Calculated properties

## clean W(110), reaction [C11H19O2]* + HfCl4 → Cl* + [C11H19O2]HfCl3* at a full inhibitor layer of 2,2,6,6-tetramethyl-3,5-heptanedione (enol) (bound by Hthd → C11H19O2* + ½ H2; 1.3 per nm²), surface cell area 1.48 nm², p = 10 Pa
transition-state theory on optB88-vdW//r2SCAN+rVV10 results
remark: not checked against measurements; from a constrained structure, not a true saddle; the product can fall back, so it assumes a further step that takes 1 s; the top may be a constrained point on the way into the layer; with estimated vibrations
log₁₀ of the net reaction rate per surface site (s⁻¹) at 150 °C, side reactions ignored: -19.5
log₁₀ of the net reaction rate per surface site (s⁻¹) at 250 °C, side reactions ignored: -18.5
log₁₀ of the net reaction rate per surface site (s⁻¹) at 350 °C, side reactions ignored: -17.7

## clean (100) surface of TiN, reaction [C5H4N]* + Ru(EtCp)2 → EtCp* + [C5H4N]Ru(EtCp)* (Ru(EtCp)2 = bis(ethylcyclopentadienyl)ruthenium) at a full inhibitor layer of pyridine (bound by pyridine → C5H4N* + ½ H2; 4.5 per nm²), surface cell area 1.78 nm², p = 10 Pa
transition-state theory on optB88-vdW//r2SCAN+rVV10 results
remark: not checked against measurements; from a constrained structure, not a true saddle; the final products' energy is unknown; with estimated vibrations
log₁₀ of the net reaction rate per surface site (s⁻¹) at 150 °C, side reactions ignored: -90.8
log₁₀ of the net reaction rate per surface site (s⁻¹) at 250 °C, side reactions ignored: -73.7
log₁₀ of the net reaction rate per surface site (s⁻¹) at 350 °C, side reactions ignored: -62.0

## methylated amorphous SiO2 (a model of SiOCH), with 2.8 Si-CH3 and 1.4 OH per nm², reaction [C4H12NSi]* + Ru(cymene)(chd) → [C4H12NSi]Ru(cymene)* + chd (Ru(cymene)(chd) = (1,3-cyclohexadiene)(p-cymene)ruthenium) at a full inhibitor layer of bis(dimethylamino)dimethylsilane (bound by SiMe2(NMe2)2 + H* → SiC4H12N* + C2H7N; 0.7 per nm²), 1.45 nm² cell, gas at 10 Pa
transition-state theory on HSE06-D3(BJ)//r2SCAN+rVV10 results
remark: not checked against measurements; from a constrained structure, not a true saddle; one patch of a glass that a learned potential made; the products lie above the transition state; the slab may have a lower form; the top may be a constrained point on the way into the layer; with estimated vibrations
log₁₀ of the net reaction rate per surface site (s⁻¹) at 150 °C, side reactions ignored: -25.3
log₁₀ of the net reaction rate per surface site (s⁻¹) at 250 °C, side reactions ignored: -20.5
log₁₀ of the net reaction rate per surface site (s⁻¹) at 350 °C, side reactions ignored: -17.4

## clean Ru(0001), reaction Hf(NEtMe)4 → C12H31HfN4* + H* (by C-H scission; Hf(NEtMe)4 = tetrakis(ethylmethylamido)hafnium) at a full inhibitor layer of 3-hexyne (bound by hexyne → C6H9* + ½ H2; 3.2 per nm²), surface cell area 1.57 nm², p = 10 Pa
transition-state theory on r2SCAN+rVV10 results
remark: not checked against measurements; assumes that the H is carried off; with estimated vibrations
log₁₀ of the net reaction rate per surface site (s⁻¹) at 150 °C, side reactions ignored: -18.8
log₁₀ of the net reaction rate per surface site (s⁻¹) at 250 °C, side reactions ignored: -16.5
log₁₀ of the net reaction rate per surface site (s⁻¹) at 350 °C, side reactions ignored: -14.9

## a-HfO2 with an OH site density of 6.7 sites/nm², reaction [C2H5O]* + MoCl5 → Cl* + [C2H5O]MoCl4 at a full inhibitor layer of ethanol (bound by EtOH + OH* → C2H5O* + H2O; 5.9 per nm²), surface cell area 1.19 nm², p = 10 Pa
transition-state theory on optB88-vdW//r2SCAN+rVV10 results
remark: not checked against measurements; an unconfirmed saddle; one patch of a glass that a learned potential made; with estimated vibrations
log₁₀ of the net reaction rate per surface site (s⁻¹) at 250 °C, side reactions ignored: -5.9
log₁₀ of the net reaction rate per surface site (s⁻¹) at 400 °C, side reactions ignored: -5.0
log₁₀ of the net reaction rate per surface site (s⁻¹) at 550 °C, side reactions ignored: -4.4

## a-Al2O3 with an OH site density of 7.2 sites/nm², reaction C6H5S* + H* → PhSH at a full inhibitor layer of benzenethiol (bound by PhSH + OH* → C6H5S* + H2O; 2.7 per nm²), in-plane cell area 1.11 nm²
transition-state theory on ωB97M-V//r2SCAN+rVV10 results
remark: r2SCAN+rVV10 missed its lab check on layers' densities and losses; one patch of a glass that a learned potential made; other bonds change too; the loss may only thin the layer; the reference surface relaxed to a lower form; the slab has a lower form
log₁₀ of the net reaction rate per surface site (s⁻¹) at 150 °C, side reactions ignored: 8.3
log₁₀ of the net reaction rate per surface site (s⁻¹) at 250 °C, side reactions ignored: 9.8
log₁₀ of the net reaction rate per surface site (s⁻¹) at 350 °C, side reactions ignored: 10.5
log₁₀ of the net reaction rate per surface site (s⁻¹) at 450 °C, side reactions ignored: 10.9

## amorphous TiO2 with 4.1 OH per nm², reaction O-H* + Hf(NMe2)4 → O-Hf(NMe2)3* + HNMe2 (Hf(NMe2)4 = tetrakis(dimethylamido)hafnium), 1.46 nm² cell, gas at 10 Pa
transition-state theory on optB88-vdW//r2SCAN+rVV10 results
remark: r2SCAN+rVV10 missed its lab check on sticking probabilities; one patch of a glass that a learned potential made
log₁₀ of the net reaction rate per surface site (s⁻¹) at 150 °C, side reactions ignored: 4.1
log₁₀ of the net reaction rate per surface site (s⁻¹) at 250 °C, side reactions ignored: 4.1
log₁₀ of the net reaction rate per surface site (s⁻¹) at 350 °C, side reactions ignored: 4.0
log₁₀ of the net reaction rate per surface site (s⁻¹) at 450 °C, side reactions ignored: 4.0

## β-Si3N4(0001) with 6.0 OH/nm² and 6.0 NH/nm², reaction MoF6 → MoF5* + F* (opening one of the surface's Si-N bonds), surface cell area 1.50 nm², p = 10 Pa
transition-state theory on r2SCAN+rVV10 results
remark: this method missed its lab check on sticking probabilities; a lower path may exist; includes a surface proton's move; other bonds change too; the product can fall back, so it assumes a further step that takes 1 s; the slab has a lower form; with estimated vibrations
log₁₀ of the net reaction rate per surface site (s⁻¹) at 150 °C, side reactions ignored: -25.0
log₁₀ of the net reaction rate per surface site (s⁻¹) at 250 °C, side reactions ignored: -20.5
log₁₀ of the net reaction rate per surface site (s⁻¹) at 350 °C, side reactions ignored: -18.9
log₁₀ of the net reaction rate per surface site (s⁻¹) at 450 °C, side reactions ignored: -18.1

## clean Cu(111), reaction Hf(OiPr)4 → C12H27HfO4* + H* (by C-H scission; Hf(OiPr)4 = tetraisopropoxohafnium) at a full inhibitor layer of butanethiol (bound by BuSH → C4H9S* + ½ H2; 6.1 per nm²), surface cell area 1.48 nm², p = 10 Pa
transition-state theory on r2SCAN+rVV10 results
remark: not checked against measurements; a surface atom is drawn up, over an unknown barrier; from a constrained structure, not a true saddle; the final products' energy is unknown; with estimated vibrations
log₁₀ of the net reaction rate per surface site (s⁻¹) at 150 °C, side reactions ignored: -39.5
log₁₀ of the net reaction rate per surface site (s⁻¹) at 250 °C, side reactions ignored: -32.8
log₁₀ of the net reaction rate per surface site (s⁻¹) at 350 °C, side reactions ignored: -28.2

## hydroxylated m-ZrO2(-111) with 4.5 bridging OH/nm², reaction [C4H10O3P]H* + MoCl5 → [C4H10O3P]MoCl4* + HCl at a full inhibitor layer of butylphosphonic acid (bound by BuPO3H2 + OH* → PC4H10O3* + H2O; 4.5 per nm²), less one molecule per cell,, surface cell area 1.33 nm², p = 10 Pa
transition-state theory on optB88-vdW//r2SCAN+rVV10 results
remark: not checked against measurements; a chelated product may be lower; an unconfirmed saddle; the reference layer relaxed to a lower form; the separated products may be too high; with estimated vibrations
log₁₀ of the net reaction rate per surface site (s⁻¹) at 250 °C, side reactions ignored: -0.4
log₁₀ of the net reaction rate per surface site (s⁻¹) at 400 °C, side reactions ignored: -0.5
log₁₀ of the net reaction rate per surface site (s⁻¹) at 550 °C, side reactions ignored: -0.5

## bare Mo(110), reaction Mo(CO)6 → Mo(CO)5* + CO* at a full inhibitor layer of butanethiol (bound by BuSH → C4H9S* + ½ H2; 5.9 per nm²), 1.54 nm² cell, gas at 10 Pa
transition-state theory on rev-vdW-DF2//r2SCAN+rVV10 results
remark: not checked against measurements; a higher saddle may lie on the way; from a constrained structure, not a true saddle; other bonds change too; the inhibitors move aside, over an unknown barrier; the top may be a constrained point on the way into the layer; with estimated vibrations
log₁₀ of the net reaction rate per surface site (s⁻¹) at 150 °C, side reactions ignored: -22.6
log₁₀ of the net reaction rate per surface site (s⁻¹) at 250 °C, side reactions ignored: -18.7
log₁₀ of the net reaction rate per surface site (s⁻¹) at 350 °C, side reactions ignored: -16.0